rocksalt-structured MgO/ZnO superlattice with (110) interfaces, 2 and 1 cation planes in turn, stress-free, space group Immm, pseudocubic axes a ≤ b, single domain at 0 K and fixed strain by DFT-LDA (remark: not checked against measurements; r2SCAN+rVV10 misses the rise in permittivity seen in real (Be,Mg)O films) -> lowest principal static permittivity 12.2, middle principal static permittivity 12.7, highest principal static permittivity 13.7
one In atom on free-standing pristine monolayer 1H-WSe2 by rev-vdW-DF2 on r2SCAN+rVV10 geometries (remark: the same calculation in r2SCAN+rVV10 missed its lab check) -> binding energy (at its deepest site, against the free atom, positive if bound) 0.93 eV
4H-SiC (space group P63mc), Ga on Si's site next to Mg on Si's site, 4H polytype, charge 0, spin 3/2, on the hexagonal site of Si and the quasi-cubic site of Si, about Cs symmetry, nucleus: Si with 4 C at 1.85 to 1.88 Å, 5.02 Å from the atom with the most spin, mean of 2 alike by hybrid DFT (HSE06) (remark: the isotropic part lacks core polarization) -> principal ²⁹Si hyperfine value (smallest in size) 9.39 MHz, principal ²⁹Si hyperfine value (middle in size) 10.0 MHz, principal ²⁹Si hyperfine value (largest in size) 10.4 MHz
solid Ti(C16H29Si)(C7H7) (C16H29Si has SMILES Cc1c(C(C)C)c(C(C)C)c(C)[c-]1[Si](C)(C)C, C7H7 has SMILES C1=CC=C[CH-]C=C1), molecular crystal, space group Cmce, 4 formula units per primitive cell, hypothetical packing copied from the Zr analogue by PBE0-D4//rev-vdW-DF2 (remark: the same calculation in rev-vdW-DF2 missed its lab check on differences between like compounds) -> static sublimation energy (no vibrations) 107.0 kJ/mol, sublimation enthalpy at 298 K (estimated as the static energy minus 2RT) 102.1 kJ/mol, D4 dispersion part of the static sublimation energy 135.4 kJ/mol
an extra K atom in amorphous W36Si14N50, relaxed from the largest voids, mean over sites by RPBE on r2SCAN geometries (remark: not checked against measurements; a learned potential made the glass; the glass settled further at some sites) -> solution energy (against bulk K) 0.37 eV
Cl abstraction by adsorbed Al(N(CH3)2)3 from CuCl* on Al/Cu-terminated η2-CuAl(001) (lattice axes ordered b < c < a), forming Al(N(CH3)2)3Cl* and Cu* by harmonic transition-state theory on rev-vdW-DF2 (remark: this method missed its lab check on barriers) -> log10 of the forward rate constant in s⁻¹ (200 °C, per site at unit coverages) 0.7, log10 of the forward rate constant in s⁻¹ (300 °C, per site at unit coverages) 2.7, log10 of the forward rate constant in s⁻¹ (400 °C, per site at unit coverages) 4.0, log10 of the backward rate constant in s⁻¹ (300 °C, per site at unit coverages) 5.2
a bilayer of GaSe-type In2SeTe (Se-In-In-Te from the bottom) on GaSe-type In2SeTe (Te-In-In-Se from the bottom) sliding from AbbA BccB to AbbA CaaC stacking, sites lettered from the bottom, anions in capitals by optB86b-vdW (remark: not checked against measurements; sensitive to the choice of valence shells) -> interlayer binding energy 18.91 meV/Å², sliding barrier 26.33 meV per unit cell, sliding barrier per area 1.749 meV/Å², peak interlayer shear stress 364 MPa
the reaction Hf(NH2)F* → HfF* + NH2* on Hf/N-terminated HfN(100) by rev-vdW-DF2 -> Hf-N distance in the transition state (breaking bond) 3.25 Å, magnitude of the transition state's imaginary frequency (rigid slab) 150 cm-1, net Bader charge on the adsorbate in the transition state -0.64 e, zero-point correction to the forward barrier -0.01 eV
Si2N2O (space group Cmc2_1, #36), substitutional Ti on the Si site (Ti_Si), total spin moment of 0 μB in the 0 charge state and 1 μB in the -1 charge state by hybrid DFT (HSE06) (remark: such values missed their lab check) -> emission width at 0 K (electron capture at charge 0) 0.59 eV, emission width at 0 K (hole capture at charge -1) 0.60 eV
pristine (100) face of TiC, ordered monolayer of the amine C12H27N (R-NH2 → RNH2*, R = dodecyl) by r2SCAN+rVV10 on rev-vdW-DF2 geometries (remark: not checked against measurements; a small difference, which magnifies errors) -> reaction energy per added molecule (on going from 3.57 to 4.29 per nm², negative if favourable) -1.2 eV, reaction energy per added molecule (on going from 4.29 to 5.36 per nm², negative if favourable) -1.7 eV
amorphous 1:3:6 indium-gallium-zinc oxide, O atom (bonded to 1 In, 2 Ga and 1 Zn at 1.84 to 2.40 Å), quenched sample no. 8, free of defects by LAK on r2SCAN geometries (remark: such values missed their lab check; a learned potential made the glass; the sign means little, as η is near 1) -> quadrupole coupling C_Q of ¹⁷O -3.76 MHz
inverse spinel SnZn2O4 (space group P4_122, #91), substitutional Be on the Zn site (Be_Zn), at the 4a Wyckoff position with 6 O nearest neighbours, average distance 2.13 Å by r2SCAN with HSE06 band edges + a polaron self-interaction correction (remark: the host's gap may be too narrow) -> transition level above valence band (+1/0) 0.65 eV, transition level below conduction band (+1/0) 2.62 eV
initially bare TiN(100), after adding 8.4 Cl per nm², one impact of a neutral 50 eV Ar atom, incident along the normal, aimed at a point 0.1 Å from the highest atom, which is Cl, on a line that passes 0.10 Å from Cl 2.2 Å above the top and 0.10 Å from Ti at the top, slab at 0 K, depths below the host's highest atom, negative above it by r2SCAN molecular dynamics (remark: one trajectory, not a mean) -> gain in potential energy (at 228.6 fs) 24.22 eV, gain in potential energy (at 565.4 fs) 12.97 eV
aminated m-HfO2(001) with 3.8 bridging NH2/nm² and 3.8 bridging OH/nm², N atom (bonded to 2 C and Hf, and to Hf of the surface) of intact adsorbed Hf(NMe2)4, surface coverage 0.95 nm⁻² by PBEsol ΔSCF on r2SCAN+rVV10 geometries (remark: not checked against measurements; the surface is metastable, as it has a lower form; at best metastable, as a reacted form is lower) -> core-level N 1s binding-energy shift (relative to N bonded to 2 C and Hf in gaseous Hf(NMe2)4) -1.16 eV
aqueous reaction of H3PO4 with Si(NH2)2(OH)–NHSiH3 (a molecular model of silicon nitride) to cleave the Si–N linkage, no further explicit solvent waters, etchant at 1 M, associative pathway by PBE0-D3(BJ)/SMD//B3LYP-D4 (remark: this method missed its lab check) -> Gibbs energy of the reactant complex relative to the separated reactants (25 °C) -37.8 kJ/mol, Gibbs energy of the first transition state relative to the separated reactants (Si-O forms and H transfer, 25 °C) -11.1 kJ/mol, Gibbs energy of the first intermediate relative to the separated reactants (adduct, 25 °C) -80.2 kJ/mol, Gibbs energy of the second intermediate relative to the separated reactants (adduct, 25 °C) -47.6 kJ/mol, Gibbs energy of the third transition state relative to the separated reactants (H transfer, 25 °C) -45.1 kJ/mol, Gibbs energy of the third intermediate relative to the separated reactants (adduct, 25 °C) -59.1 kJ/mol
[Ta(C6H12NO3)(OH)2] species in an aqueous medium, distorted octahedral, singlet, ligand bound by 3 alcohol O and 1 amine N; ligand, in any protonation state: triethanolamine by ωB97M-V/SMD//B3LYP-D4 with no outer waters -> intrinsic atomic orbital charge on Ta 1.94 e, intrinsic atomic orbital charge on the triethanolamine ligand -1.08 e, mean intrinsic atomic orbital charge per hydroxide ligand -0.43 e, intrinsic atomic orbital charge on the most positive H 0.417 e
monoclinic ZrO2 (space group P2_1/c, #14), Sc-Cl pair (Sc_Zr–Cl_O), charge +1, spin 1/2, on the O site with 3 Zr at a mean 2.09 Å, about C1 symmetry, nucleus: Sc with 6 O at 2.01 to 2.30 Å and 1 Cl at 2.41 Å, part of the defect, 2.3 Å from the atom with the most spin by r2SCAN on HSE06 geometries (remark: transition-metal guests' couplings missed their lab check; this charge is never the stable one) -> isotropic ⁴⁵Sc hyperfine coupling a -8.56 MHz, axial ⁴⁵Sc hyperfine coupling b (A∥ = a + 2b) 0.52 MHz
amorphous AlN, reaction Al-N + H2S → Al-SH + H-N of one molecule with one Al-N bond, at one 1.87 Å bond picked as typical, with the attacked Al bonded to 4 N, and the leaving N to 3 Al at angles of 110° and 114° to the bond by PBE0-D3(BJ) on r2SCAN+rVV10 geometries (remark: a learned potential made the glass; the molecule falls apart with no barrier; the attacked bond doesn't fully break) -> calculated gap of the cell at Γ (in the product) 3.78 eV
gas-phase proton-transfer reaction W(OH)2Cl4 + H2O → W(OH)3Cl3 + HCl by ωB97M-V//ωB97X-D3(BJ) (remark: this method missed its lab check on activation energies) -> activation enthalpy at 298 K (from separated reactants, singlet path) 60.8 kJ/mol
the aqueous cleavage of the Si-Si bond of SiH2(NH2)-SiH3 (a cluster model of silicon-rich nitride) by HF2⁻, 3 further explicit waters, etchant at 1 mol/L, associative path by ωB97M-V/SMD//B3LYP-D4 (remark: this method missed its lab check) -> electronic energy of the third intermediate relative to the separated reactants (with the bond broken and a new group on the center) -74.7 kJ/mol, electronic energy of the fourth transition state relative to the separated reactants (H transfer) -39.3 kJ/mol, electronic energy of the product complex relative to the separated reactants -192.6 kJ/mol
amorphous In-Ga-Zn oxide (In:Ga:Zn = 2:1:3), random O atom, defect-free by r2SCAN with half a core hole (remark: such values missed their lab check; a learned potential made the glass) -> centroid of the O K-edge absorption (over 528 to 548 eV, with 1 eV broadening, calibrated to ZnO's measured peak, mean over the 5 sites where it's bonded to 2 In, 1 Ga and 1 Zn) 538.92 eV, centroid of the O K-edge absorption (over 528 to 548 eV, with 1 eV broadening, calibrated to ZnO's measured peak, mean over the 8 sites where it's bonded to 2 In and 2 Zn) 538.50 eV, centroid of the O K-edge absorption (over 528 to 548 eV, with 1 eV broadening, calibrated to ZnO's measured peak, mean over the 6 sites where it's bonded to 3 In and 1 Zn) 538.41 eV, centroid of the O K-edge absorption (over 528 to 548 eV, with 1 eV broadening, calibrated to ZnO's measured peak, mean over the 4 sites where it's bonded to 1 In, 1 Ga and 1 Zn) 538.63 eV, centroid of the O K-edge absorption (over 528 to 548 eV, with 1 eV broadening, calibrated to ZnO's measured peak, mean over the 11 sites where it's bonded to 1 In, 1 Ga and 2 Zn) 538.77 eV, centroid of the O K-edge absorption (over 528 to 548 eV, with 1 eV broadening, calibrated to ZnO's measured peak, mean over the 4 sites where it's bonded to 1 In and 3 Zn) 538.84 eV
Re_2 on clean GaN(10-10), unreacted with the surface by HSE06+D3(BJ)//r2SCAN+rVV10 (remark: the same calculation in r2SCAN+rVV10 missed its lab check; rests on an intact structure that is metastable against reacting with the surface) -> energy of the heaped or upright form less the flat-lying form 1.48 eV
diffusion of the pair of substitutional Cu and a vacancy on Al sites along the Σ11 (113)[1-10] symmetric tilt grain boundary in L12 Al3Sc by DFT (PBEsol) (remark: not checked against measurements; a lower path may exist) -> migration barrier (along [1-10]) 0.84 eV, migration barrier (along [33-2]) 1.30 eV, migration barrier in the easiest direction minus the bulk's -0.32 eV, migration barrier in the easiest direction minus the bulk's, plus the segregation energy -0.21 eV
WC (space group P-6m2, #187), vacancy-mediated migration of Y, substitutional on the W site, paired with V_W by optB86b-vdW on r2SCAN geometries (remark: not checked against measurements; may not be converged with the cell's size) -> solute-vacancy binding energy (positive if they attract) 1.39 eV